Q: What does r2SCAN with spin-orbit coupling give for TlCuS (space group P4/nmm, No. 129)?
A: The r2SCAN spin splitting at the valence band maximum is 0.000 meV, the α$_{R}$ (VBM, r2SCAN) is 0.00 eV Å, the r2SCAN spin splitting at the conduction band minimum is 0.000 meV, the r²SCAN conduction-band-edge Rashba constant is 0.00 eV Å and the valley splitting energy at the top of the valence band with the r2SCAN meta-GGA is 0.000 meV.